formula	space group	system	theory	result
cubic BaAgAlH6	F-43m, No. 216	neutral vacant Ag site, 36-atom cell, μi = μi(pure element)	MACE-MPA-0 (machine-learned potential)	formation energy E_f -0.89 eV
monoclinic InRhF6	C2/m, No. 12	neutral vacant F site (site 1 of 2), 32 atoms/cell	r2SCAN+D3(BJ)	calculated largest energy gap near the Fermi level 1.363 eV; calculated energy gap between occupied and unoccupied states 1.363 eV